Computed values

r2SCAN+SOC predicts that $\mathrm{Vac_{Ag}}^{0}$ (site 2 of 4) in Ca$_{3}$Ag$_{8}$Ga (No. 8) (36-atom supercell) has a DOS near E$_{F}$ (about ±0.4 eV) of 0.396 states/eV per atom.
r2SCAN gives Cd substituting for W in W2C (P-31m) (1 in 18) a DOS near E$_{F}$ (about ±0.4 eV) of 0.460 states/eV per atom.
HSE06 gives BaCaCuBiO$_{5}$ (No. 99) (remark: doubtful) a DOS near E$_{F}$ (about ±0.4 eV) of 0.104 states/eV per atom.
HSE06 gives Sc$_{3}$SiSe$_{2}$ (No. 71) a DOS near E$_{F}$ (about ±0.4 eV) of 0.272 states/eV per atom, a Voigt–Reuss–Hill shear modulus of 57.90 GPa, a polycrystalline Young's modulus (Hill) of 141.7 GPa and a Poisson's ratio (Voigt–Reuss–Hill average) of 0.224.
SOGGA predicts that Fe$_{9}$Se$_{2}$S$_{6}$ (No. 139) has a DOS near E$_{F}$ (about ±0.4 eV) of 0.995 states/eV per atom, a degree of spin polarisation around E$_{F}$ of -52.81 % and a largest on-site spin moment of 1.113 μB.
r2SCAN gives Pt$_{2}$Si (No. 139) a DOS near E$_{F}$ (about ±0.4 eV) of 0.252 states/eV per atom.
r2SCAN gives $\mathrm{O_{N}}$ (next to 3 Nb and 3 V) in Nb$_{3}$V$_{2}$N$_{5}$ (No. 187) (sublattice concentration 1/20) a DOS near E$_{F}$ (about ±0.4 eV) of 0.137 states/eV per atom.
r2SCAN+D3(BJ) gives MgAlB4 (P6/mmm) a DOS near E$_{F}$ (about ±0.4 eV) of 0.109 states/eV per atom.